Calculated properties

According to r²SCAN, orthorhombic MnRhP₂ [Pmc2₁] has an average QTAIM charge of Mn of 0.80 e, an average QTAIM charge of Rh of -0.02 e and an average QTAIM charge of P of -0.39 e.

According to HSE06, monoclinic Rb₃GdF₆ [C2/m] has a computed energy band gap of 7.84 eV.